N2H4 adsorbed on Ru(10-15) | detailed balance with unit sticking on rev-vdW-DF2 (remark: this method missed its lab check on binding energies) | log10(k_des/s⁻¹) at 200 °C -4.1 | log10(k_des/s⁻¹) at 300 °C -0.5 | log10(k_des/s⁻¹) at 400 °C 2.0
amorphous Ta2O5 with 4.7 OH per nm², reaction O-H* + MoOF4 → O-MoF4(OH)*, 1.27 nm² cell | r²SCAN+rVV10 (remark: this method missed its lab check on barriers; a lower path may exist; a proton moves first, over the path's highest saddle; one patch of a glass that a learned potential made; the slab has a lower form) | transition-state energy of a proton's move on adsorption (relative to the separated reactants) -1.14 eV
gas-phase ligand-exchange reaction TaF5 + AlCl3 → TaClF4 + AlCl2F | collision-limit rate theory on ωB97M-V//ωB97X-D3(BJ) (remark: not checked against measurements; no saddle was found, and the real rate may be far lower; the pair may be trapped as a complex) | upper bound on log10(reaction probability per collision) at 100 °C (high-pressure limit) -0.5 | upper bound on log10(reaction probability per collision) at 200 °C (high-pressure limit) -0.3 | upper bound on log10(reaction probability per collision) at 300 °C (high-pressure limit) -0.3 | upper bound on log10(reaction probability per collision) at 400 °C (high-pressure limit) -0.2
a-Si3N4 surface bearing 4.3 NH2 groups and 4.3 NH groups per nm², reaction N-H* + Si2Cl6 → N-Si(SiCl3)Cl2* + HCl, 1.16 nm² slab cell, gas phase at 10 Pa | transition-state theory on ωB97M-V//r²SCAN+rVV10 (remark: r2SCAN+rVV10 missed its lab check on sticking probabilities; its edge-sharing tetrahedra may be unusually reactive; one patch of a glass that a learned potential made; the slab has a lower form) | log10 of the reaction probability at 250 °C -1.5